DFT results

B2GP-PLYP-D3(BJ)//ωB97X-D3(BJ) gives the gas-phase dissociative electron attachment e⁻ + FeCpH → FeH + Cp⁻ (remark: not checked against measurements; spin-contaminated) a thermodynamic threshold energy at 0 K of 2.14 eV.
r2SCAN-D4//ωB97X-D3(BJ) predicts that the gas-phase dissociative ionization e⁻ + ZrCl3(StBu) → ZrCl3 + StBu⁺ (rearranged) + 2 e⁻ (remark: not checked against measurements) has a thermodynamic threshold energy at 0 K of 9.86 eV.
B2GP-PLYP-D3(BJ)//ωB97X-D3(BJ) gives dissociative electron capture by gaseous AlH₂(SiH₃) to give AlH(SiH₃) + H⁻ (remark: not checked against measurements) a thermodynamic threshold energy at 0 K of 2.90 eV.
CCSD(T)//ωB97X-D3(BJ) predicts that the gas-phase dissociative ionization e⁻ + NBr → N + Br⁺ + 2 e⁻ (remark: not checked against measurements) has a thermodynamic threshold energy at 0 K of 13.69 eV.